Computed values

crystal; symmetry; system; method; remark; electronic DOS in a window of about ±0.2 eV centered on the Fermi energy [states/eV per atom]
Zr4N3; R3m; +1.6% biaxial strain in the (0001) plane; WC; doubtful: the average over energy may be far from the value at the Fermi level itself, and can even change the other way; 0.670
Y2Ni2In; Immm, #71; -; PBEsol; -; 0.735